{"compound": "aluminum gallium vanadium selenide (AlGaV2Se8)", "space_group": "No. 5", "system": "+0.75% biaxial strain in the (001) plane", "method": "PBEsol", "E(ε) − E(0) [meV/atom]": 0.417, "average in-plane stress (tensile positive) [GPa]": 0.344}
{"compound": "InGaSeTe", "space_group": "P-3m1", "system": "+2% biaxial strain in the (0001) plane, other dimensions held", "method": "MACE-MPA-0+D3(BJ) (machine-learned potential)", "E(ε) − E(0) [meV/atom]": 4.983, "average in-plane stress (tensile positive) [GPa]": 1.301}
{"compound": "Ge2 N2 O1", "space_group": "No. 36", "system": "+2% biaxial strain in the (100) plane", "method": "PET-MAD-S 1.6 (machine-learned potential)", "E(ε) − E(0) [meV/atom]": 6.339, "average in-plane stress (tensile positive) [GPa]": 3.773}
{"compound": "FeCoNi", "space_group": "P3m1", "system": "-1.5% uniaxial strain along [0001]", "method": "SevenNet-l3i5 (machine-learned potential)", "E(ε) − E(0) [meV/atom]": 2.561, "uniaxial tensile stress (negative in compression) [GPa]": -4.818}